Calculated properties

r²SCAN run on rhombohedral ordered MgHf₀.₅Ti₀.₅ in R3m, no. 160 finished: width of the hyperbolic frequency range = 0.00 eV, average interband ε₂ between 800 and 2500 nm = 56
r²SCAN run on rhombohedral YAu₄Zn₂Al in R3̄m, no. 166 finished: width of the hyperbolic frequency range = 0.00 eV, average interband ε₂ between 800 and 2500 nm = 47
r²SCAN run on orthorhombic YPdZn in Cmcm, no. 63 finished: width of the hyperbolic frequency range = 0.00 eV, average interband ε₂ between 800 and 2500 nm = 33
r2SCAN+rVV10 run on monoclinic La₂Y₃ScTe₆ in C2/m, no. 12 finished: width of the hyperbolic frequency range = 0.00 eV, average interband ε₂ between 800 and 2500 nm = 7.2
r²SCAN run on orthorhombic Y₃PdCu₂ in Cmmm, no. 65 finished: width of the hyperbolic frequency range = 0.00 eV, average interband ε₂ between 800 and 2500 nm = 24
r²SCAN run on trigonal Ti₄Ge₂CO in P3̄m1, no. 164 finished: width of the hyperbolic frequency range = 0.00 eV, average interband ε₂ between 800 and 2500 nm = 43
r²SCAN run on tetragonal Zr₃Cu₂ in I4/mmm, no. 139 finished: width of the hyperbolic frequency range = 0.00 eV, average interband ε₂ between 800 and 2500 nm = 40
r²SCAN run on tetragonal In₅Al in I4/mcm, no. 140 finished: width of the hyperbolic frequency range = 0.00 eV, average interband ε₂ between 800 and 2500 nm = 89